Q: What does HSE give for Hf at an interstitial site in Si (charge +1, spin 3/2, about Td symmetry, nucleus: Si with 4 Si at 2.36 Å, 8.06 Å from the atom with the most spin, mean of 24 alike)?
A: The Voronoi atomic spin population ρ is 0.005 electrons, the s-projected spin magnetization within the atom's PAW sphere is 0.001 electrons and the net p-electron spin within the atom's projector augmented-wave sphere is 0.001 electrons.

Q: What does DD-PBE0 on HSE06 geometries give for Mg replacing Si in 4H-SiC (4H polytype, charge +1, spin 3/2, on the quasi-cubic site of Si, about C3v symmetry, nucleus: Si with 4 C at 1.86 to 1.90 Å, 1.86 Å from the atom with the most spin, mean of 6 alike)?
A: The Voronoi atomic spin population ρ is 0.006 electrons.

Q: What does PBEsol on HSE06 geometries give for N at an interstitial site in m-HfO2 (charge +2, spin 1/2, about C1 symmetry, nucleus: Hf with 7 O at 2.03 to 2.43 Å, 3.28 Å from the atom with the most spin)?
A: The Voronoi atomic spin population ρ is 0.010 electrons.

Task: estimate the r2SCAN on HSE06 geometries result for Mg on Si's site next to P on Si's site in alpha-quartz SiO2 [P3221] (charge 0, spin 1/2, about C1 symmetry, nucleus: P with 4 O at 1.48 to 1.55 Å, part of the defect, 4.16 Å from the atom with the most spin) (remark: HSE06, which gave the structure, may spread the hole too far).
Answer: Voronoi atomic spin population ρ 0.000 electrons